DFT results

monoclinic Fe5Ni in C2/m by PET-OMat-S (machine-learned potential) -> cell volume per atom 11.6 A^3/atom
CoNiCuAl in P4mm, on the lattice of PtNiCuAl by SCAN -> N(E) within ~0.2 eV of EF 0.578 states/eV per atom, mean Fermi velocity ⟨vF⟩ 4.184 10⁵ m/s, near-EF spin polarization -28.73 %, maximum atom-resolved spin moment 1.834 Bohr magnetons
monoclinic ordered Ga0.75Al0.25P0.5As0.5 in Cm by vdW-DF-C09 -> ΔEf -0.38 eV atom⁻¹
orthorhombic WO3 in Cmcm, applied [001]–[100] shear of +3% by MACE-MPA-0 (machine-learned potential) (remark: without LO-TO splitting) -> maximum zone-center phonon frequency (no LO-TO splitting) 868 cm⁻¹